1. BPSeS2 in P-1, triclinic: r2SCAN+rVV10 mass density 3.03 g/cm³, energy relative to competing phases 0 meV/atom, atomisation energy per atom 4.06 eV atom⁻¹
2. LaY3Se4 in P63/mmc, hexagonal: r2SCAN+rVV10 mass density 6.05 g/cm³, energy relative to competing phases 8 meV/atom, atomisation energy per atom 5.60 eV atom⁻¹, D(EF) 0.49 per eV per atom
3. yttrium metaborate in P21/c, monoclinic: r2SCAN+rVV10 mass density 3.80 g/cm³, energy relative to competing phases 5 meV/atom, atomisation energy per atom 7.05 eV atom⁻¹
4. pirquitasite (AZTS) in I-4, tetragonal: r2SCAN+rVV10 mass density 4.85 g/cm³, energy relative to competing phases 8 meV/atom, atomisation energy per atom 3.46 eV atom⁻¹; vs expt.: density = 4.822 g/cm³ (pirquitasite, calculated from X-ray cell, X-ray diffraction)
5. NiAs-type magnesium polonide: r2SCAN+rVV10 mass density 6.80 g/cm³, atomisation energy per atom 2.85 eV atom⁻¹; vs expt.: density = 6.7 g/cm³ (NiAs type, calculated from lattice parameters)
6. LiMgFe4As4 in P4mm, tetragonal: r2SCAN meta-GGA mass density 5.15 g/cm³, energy relative to competing phases 121 meV/atom, atomisation energy per atom 3.55 eV atom⁻¹, D(EF) 0.36 per eV per atom
7. GeB31P32H in R3m, rhombohedral, no spin: r2SCAN+rVV10 mass density 3.05 g/cm³, atomisation energy per atom 5.26 eV atom⁻¹
8. cadmium silicon diphosphide in I-42d, tetragonal: r2SCAN meta-GGA mass density 3.97 g/cm³, energy relative to competing phases -114 meV/atom, atomisation energy per atom 3.42 eV atom⁻¹; vs expt.: density = 4 g/cm³ (chalcopyrite)